Computed values

At the rev-vdW-DF2 level, trigonal Si2SeCTe5 in P3m1, no. 156 (remark: doubtful: the result may have an error that comes from the set-up or the analysis) shows a mean first-shell distance at the Si site of 2.808 Å.